First-principles data

Task: estimate the r²SCAN result for NiRuTe4 (space group P21/c).
Answer: minimum ruthenium–tellurium bond distance d$_{min}$ 2.66 angstrom and minimum nickel–tellurium bond distance d$_{min}$ 2.70 angstrom

Q: What does r2SCAN+U give for NiCrSbO$_{6}$ (space group P4$_{2}$nm)?
A: The minimum chromium–oxygen bond distance d$_{min}$ is 1.85 angstrom, the minimum antimony–oxygen bond distance d$_{min}$ is 1.95 angstrom and the minimum nickel–oxygen bond distance d$_{min}$ is 1.98 angstrom.

Q: What does r²SCAN give for Sc$_{7}$Ru$_{3}$ (space group C2/m)?
A: The minimum scandium–ruthenium bond distance d$_{min}$ is 2.59 angstrom.

Task: estimate the r²SCAN result for KCu$_{3}$O$_{2}$(AsO$_{4}$)$_{2}$ (space group C2/m).
Answer: minimum arsenic–oxygen bond distance d$_{min}$ 1.66 angstrom, minimum copper–oxygen bond distance d$_{min}$ 1.81 angstrom and minimum potassium–oxygen bond distance d$_{min}$ 2.80 angstrom

Task: estimate the r²SCAN result for MgCu$_{15}$Zn$_{4}$ (space group P4/mmm).
Answer: nearest-neighbour spacing d(Cu–Cu) 2.56 angstrom, minimum copper–zinc bond distance d$_{min}$ 2.56 angstrom and minimum magnesium–copper bond distance d$_{min}$ 2.58 angstrom

Task: estimate the r²SCAN result for Y$_{5}$Si$_{4}$ (space group P2$_{1}$/c).
Answer: nearest-neighbour spacing d(Si–Si) 2.43 angstrom and minimum yttrium–silicon bond distance d$_{min}$ 2.85 angstrom

Q: What does r²SCAN give for ZrCu5Al7 (space group Imm2)?
A: The minimum copper–aluminum bond distance d$_{min}$ is 2.46 angstrom, the nearest-neighbour spacing d(Cu–Cu) is 2.51 angstrom and the minimum zirconium–aluminum bond distance d$_{min}$ is 2.93 angstrom.

Q: What does r²SCAN give for Cs$_{2}$Ce(PO$_{4}$)$_{2}$ (space group P$\bar{3}$m1)?
A: The minimum phosphorus–oxygen bond distance d$_{min}$ is 1.51 angstrom, the minimum cerium–oxygen bond distance d$_{min}$ is 2.24 angstrom and the minimum cesium–oxygen bond distance d$_{min}$ is 2.96 angstrom.

Task: estimate the r²SCAN result for Sc5Pt2Au (space group Pbam).
Answer: minimum scandium–platinum bond distance d$_{min}$ 2.59 angstrom and minimum scandium–gold bond distance d$_{min}$ 2.70 angstrom

Task: estimate the r²SCAN result for Ba$_{8}$PtAg$_{2}$Au (space group P2/m).
Answer: minimum barium–platinum bond distance d$_{min}$ 3.16 angstrom, minimum barium–gold bond distance d$_{min}$ 3.28 angstrom and minimum barium–silver bond distance d$_{min}$ 3.35 angstrom

Task: estimate the r2SCAN+rVV10 result for C$_{20}$H$_{24}$Br$_{2}$N$_{8}$O$_{6}$S$_{2}$ (space group P$\bar{1}$).
Answer: minimum hydrogen–nitrogen bond distance d$_{min}$ 1.01 angstrom, minimum carbon–hydrogen bond distance d$_{min}$ 1.08 angstrom, nearest-neighbour spacing d(N–N) 1.26 angstrom, minimum carbon–nitrogen bond distance d$_{min}$ 1.33 angstrom, nearest-neighbour spacing d(C–C) 1.38 angstrom and minimum oxygen–sulfur bond distance d$_{min}$ 1.46 angstrom

Task: estimate the r²SCAN result for CaPd$_{2}$Zn$_{5}$ (space group Immm).
Answer: minimum palladium–zinc bond distance d$_{min}$ 2.49 angstrom and minimum calcium–palladium bond distance d$_{min}$ 3.09 angstrom